DFT results

When Ba3La3YO9 in R3 is calculated with HSE06, the mixing energy relative to Ba3Y4O9 and Ba3La4O9 in the R3 structure is 18.05 meV/atom.